Within SCAN, VWSi2 (Pmmm, orthorhombic) is found to have an E_form of -0.06 eV/atom.

Ag2CuSn (Pmm2, orthorhombic) was studied in DFT (PBEsol), where its E_form equals 0.01 eV/atom.

ordered Ga0.75Al0.25P0.875As0.125 (P3m1, trigonal) was studied in DFT (PBEsol), where its E_form equals -0.42 eV/atom.

InGa3B2As6 (P3m1) was studied in PET-OMAD-S (machine-learned potential), where its E_form equals 0.03 eV/atom.

Bi4PO4Cl (C2/m, monoclinic) was studied in SevenNet-0 (machine-learned potential), where its E_form equals -0.96 eV/atom.

Within SevenNet-l3i5+D3(BJ) (machine-learned potential), ordered InSe0.75S0.25 (Pm, monoclinic) is found to have an E_form of -0.52 eV/atom.

ordered HgHf0.5Zr0.5Si (P-3m1, trigonal) was studied in LAK (remark: doubtful: it includes the strain energy of another functional's geometry), where its E_form equals 0.38 eV/atom.

Ag2PbTiO4 (I-4m2, tetragonal) was studied in DFT (PBE), where its E_form equals -1.19 eV/atom.

Within DFT-LDA, MgCdHgSe3 (P3m1, trigonal) is found to have an E_form of -0.67 eV/atom.

Within PBE+D3(BJ), BaCaLuAsO6 (P4/nmm, tetragonal) (remark: doubtful: it includes the strain energy of another functional's geometry) is found to have an E_form of -2.62 eV/atom.

Within DFT (PBEsol), ordered W0.5Mo0.5O3 (P4/mmm, tetragonal) is found to have an E_form of -2.07 eV/atom.

W2SO9 (P4/mmm, tetragonal) was studied in DFT-LDA (remark: doubtful: it includes the strain energy of another functional's geometry), where its E_form equals -1.82 eV/atom.

Within SevenNet-l3i5 (machine-learned potential), cubic PbZrO3 (Pm-3m, cubic) (initial space group: Pm-3m) is found to have an E_form of -2.38 eV/atom.

Within PET-OMAD-S (machine-learned potential), Ti3CN2 (C2/m, monoclinic) (C2/m-ordered) is found to have an E_form of -1.67 eV/atom.

Within DFT-LDA, ordered GaSe0.75S0.25 (P3m1, trigonal) (remark: doubtful: it includes the strain energy of another functional's geometry) is found to have an E_form of -0.57 eV/atom.

LaLuTa2O8 (P2, monoclinic) was studied in DFT (PBE), where its E_form equals -3.26 eV/atom.

Within DFT-LDA, Ru4Ir3 (R-3m) (remark: doubtful: it includes the strain energy of another functional's geometry) is found to have an E_form of 0.01 eV/atom.

NiZnGe2 (P-3m1, trigonal) was studied in PET-OMat-S (machine-learned potential), where its E_form equals -0.12 eV/atom.

Cs2SnBrClI4 (I4mm, tetragonal) was studied in DFT (PBEsol), where its E_form equals -1.24 eV/atom.

Within PBE+D3(BJ), InN is found to have an E_form of 0.00 eV/atom. Experiment gives InN (P63mc) a formation enthalpy of -17.6 kJ/mol (wurtzite, 298 K).

L12 Ni3Ge was studied in DFT (PBE), where its E_form equals -0.29 eV/atom. Experimentally, it has a formation enthalpy of -117 kJ/mol.

Mo6AlSn (Pm-3, cubic) was studied in PET-MAD-S 1.6 (machine-learned potential), where its E_form equals -0.10 eV/atom.

NbZr3O8 (Pmm2) was studied in SCAN (remark: doubtful: it includes the strain energy of another functional's geometry), where its E_form equals -3.46 eV/atom.

Within SCAN, TaNbWC3 (P3m1, trigonal) (remark: doubtful: it includes the strain energy of another functional's geometry) is found to have an E_form of -0.30 eV/atom.